Simulation summary

the Boltzmann equation for a metal (r2SCAN, scaled by Ziman's formula, with PBEsol's spin-orbit correction) predicts that rhombohedral ThB₂C (R3̄m) (spin-orbit: if heavy) has an electrical resistivity due to phonon scattering at 77 K in the Ziman approximation, using r2SCAN with any correction for spin-orbit interaction of 1.53 μΩ-cm.
DFT-PBEsol predicts that rhombohedral K₂C₈(BH₄) (R3m) has a mean atomic volume of 12 Å³/atom.
DFT-r2SCAN gives hexagonal Mg₂InN (P6₃/mmc) a formation energy of -0.5 eV per atom.
DFT-r2SCAN predicts that the (110) surface of Ca2GaAlO5 (Ima2) has a surface energy σ of 1.5 J/m².